First-principles data

1. As vacancy near the heterointerface of Al$_{0.25}$Ga$_{0.75}$As grown pseudomorphically on GaAs(001), 7.8 Å into the Al0.25Ga0.75As from interface 2, at a site bonded to 1 Al + 3 Ga: DFT-r2SCAN (remark: one site in one model; shallow levels aren't counted) stable charge state at the VBM of GaAs 1 e, q (E$_{F}$ at GaAs CBM) -3 e
2. V_As near the Al$_{2}$O$_{3}$/As-terminated GaAs(001) interface, 3.6 Å into the GaAs from interface 1, the upper As-terminated (001) face of GaAs against Al2O3, at a site bonded to 4 Ga: TASK (remark: one site in one model; shallow levels aren't counted; includes a wider rearrangement of the stack; the defect moves or rebonds away from this site) stable charge state at the VBM of GaAs 1 e, q (E$_{F}$ at GaAs CBM) -3 e
3. As substituting for Ga near the interface of HfO$_{2}$ on GaAs(110), 1.1 Å into the GaAs from interface 2, the lower (110) face of GaAs against HfO2, at a site bonded to 3 As + 1 O: HISS (remark: one site in one model; shallow levels aren't counted; includes a wider rearrangement of the stack; the defect moves or rebonds away from this site) stable charge state at the VBM of GaAs 2 e, q (E$_{F}$ at GaAs CBM) -2 e